Calculated properties

formula, symmetry, case, method, remark, result
single gas-phase pair of neutral Ag and Hf atoms, -, "lowest electronic state found, head-on collision, by centre-of-mass energy", scalar-relativistic Hartree-Fock, not checked against measurements, distance of closest approach (at 300 eV) 0.954 Å; distance of closest approach (at 1000 eV) 0.723 Å; distance of closest approach (at 3000 eV) 0.532 Å
zircon-type HfSiO4, -, "Al–P defect pair (Al_Si–P_Si), charge 0, Cs symmetry", DFT (r2SCAN), -, mean distance from P to 4 O neighbours (for the defect's P) 1.539 Å; net spin moment 0 μB
surface reaction CCHCCH2O(ads) + O(ads) → CCHCCHO(ads) + OH(ads) on Ru(10-11), -, -, rev-vdW-DF2, not checked against measurements, reaction energy (each species adsorbed separately) 0.19 eV
removal of one iodine atom from an isolated AsOI molecule to leave AsO, -, -, B2GP-PLYP-D3(BJ)//ωB97X-D3(BJ), not checked against measurements, bond dissociation energy at 0 K 2.17 eV
zinc indium gallium oxide ZnInGaO4, #160, "Y dopant on a Ga site, ordered model, neutral, 1e20 defects/cm³, averaged over directions", HSE06 (partly with r²SCAN force constants) + T-matrix and Boltzmann transport, "the same calculation in r2SCAN missed its lab check; the real, disordered material conducts heat much less well", lattice thermal conductivity at 300 K (with only the defect's mass change) 25.2 W/(m K); lattice thermal conductivity at 300 K (with only the defect's force-constant change) 23.4 W/(m K)
Ge, Fd-3m, "cleavage through a sheet of interstitial H in the (111) plane, 7.16 H per nm² or 1 per primitive cell of the plane, neutral cell, cut between atomic planes 2.46 Å apart", r²SCAN+rVV10 on r²SCAN geometries, not checked against measurements; the guests' form in the crystal is probably only metastable, "change in the rigid work of separation per H atom (from the pure crystal's) -1.70 eV; peak traction (in rigid separation, estimated at r2SCAN's peak opening) 6.74 GPa; relative change in the peak traction (from the pure crystal's, estimated at r2SCAN's peak opening) -61.2 %"
F⁻ + RuF2(NH2)⁺ ion-pair channel of gas-phase RuF3(NH2) under electron impact, -, -, PBE0-D3(BJ)//ωB97X-D3(BJ), not checked against measurements; a ground state's spin is unsure, thermochemical threshold energy at 0 K 9.08 eV
amorphous 5:1:6 indium-gallium-zinc oxide, -, "Zn atom (bonded to 4 O; 3.24 Å from the defect) at an O vacancy (charge +2; the missing O was bonded to 2 In and 2 Zn; nearest metals Zn at 2.3 Å, In at 2.4 Å, Zn at 2.5 Å, In at 2.6 Å and Zn at 3.0 Å)", LAK on r²SCAN geometries, such values missed their lab check; a learned potential made the glass, quadrupole coupling C_Q of ⁶⁷Zn 23.6 MHz
amorphous SiO2 with a surface OH density of 4.1 nm⁻², -, "C atom (in C3H6O; bonded to 3 H and C; C-C 1.52 Å) of reacted acetone (inserted into a surface Si-O bond), coverage 0.69 per nm²", PBEsol ΔSCF on r²SCAN+rVV10 geometries, "its lab check passed, but had no case like this; one small patch, and a learned potential made the glass; the surface is metastable, as it has a lower form; other products may be lower", "core-level C 1s binding energy (from the vacuum level of the adsorbate-free surface, calibrated to one measured line) 290.71 eV"
cyclo[CCHCHCHCH] adsorbed on Rh(111), -, -, rev-vdW-DF2, -, net Bader charge on the adsorbate -0.29 e; work function change on adsorption (one adsorbate per 1.01 nm²) -0.71 eV; highest harmonic wavenumber of the adsorbate 3109 cm-1
reaction CoCp(CO)2(g) + 2 Al(C2H5)3(g) → CoAl(s) + Al(C2H5)2Cp(g) + 2 C2H4(g) + 2 C2H6(g) + 2 CO(g), -, -, ωB97M(2) with measured sublimation enthalpies and rev-vdW-DF2's formation energy of the solid, the same calculation in ωB97M-V missed its lab check, reaction enthalpy at 298 K 1.72 eV
La_Si in the Mo(110)/a-SiO2/Mo(110) stack with 1.8 excess O per nm², -, "7.2 Å from the electrode's outer plane at interface 1, in the amorphous SiO2, at a site bonded to 4 O, 8.9×10¹³ per cm²", DFT (r2SCAN), one site in one model; includes a wider rearrangement of the stack; not checked against measurements, formation energy at the electrode's Fermi level (against double hcp La and Si) -1.31 eV
"Si(110), with one F on each top Si atom", -, "etch step (*Si)SiF3 + *Si-F → *Si-*Si + SiF4(g) (SiF4 leaving, with a neighbour's F; once the site has reacted with 2 F2), 1.25 nm² cell", HSE06-D3(BJ)//r²SCAN+rVV10, not checked against measurements; may include the relief of strain in an etched pit, "reaction energy (to the adsorbed products, before desorption) -1.15 eV"
the gas-phase protolysis SiHCl3 + HI → SiCl3I + H2, -, -, ωB97M-V//ωB97X-D3(BJ), this method missed its lab check on activation energies, "activation enthalpy at 298 K (from separated reactants, singlet path) 188.6 kJ/mol"
OH-terminated amorphous Al2O3 (7.2 OH nm⁻²), -, "Mo(CO)6 adsorbed on a full inhibitor layer of (dimethylamino)dimethyl(octyl)silane (bound by SiMe2(nOct)(NMe2) + H* → SiC10H23* + C2H7N; 2.7 per nm²), 1.11 nm² cell, gas at 10 Pa", transition-state theory on HSE06-D3(BJ)//r²SCAN+rVV10, not checked against measurements; one patch of a glass that a learned potential made; the slab has a lower form; with estimated vibrations, "log10 of the equilibrium fractional coverage by the intact molecule, ignoring reactions (250 °C) -5.3"
epsilon-ZrH2, #139, r2SCAN structure, HSE06 + Boltzmann transport with a constant mean free path, the same calculation in r2SCAN missed its lab check, apparent carrier density from the size of the mean Hall coefficient at 295 K 1.52 ×10²² cm⁻³; Hall mobility at 295 K per nm of mean free path 2.12 cm²/(V s)